Simulation summary

B2 iron monosilicide, Sb on the Fe site (SbFe), 1 out of 16; r²SCAN; lattice constant a 2.779 Å; mean distance from the doped site to its 8 nearest neighbours 2.603 Å; change in volume per atom 5.814 %